{"compound": "NbMoN₂Br₂", "space_group": "P6̄m2", "method": "PET-OMat-S (machine-learned potential)", "energy of formation [eV per atom]": 0.0}